Crystal	Case	Method	Remark	Segregation energy per Ce atom from the film center, negative if favored [eV per Ce]
free-standing (-111) slab of monoclinic (P21/c) Hf0.5Zr0.5O2 with 6 cation layers	Hf and Zr in alternate planes, bare, doped with 1 Ce for Hf per 44 Å² cell, dopants in the second cation layer	PBEsol on r2SCAN+rVV10 geometries	the same calculation in r2SCAN+rVV10 missed its lab check	-0.043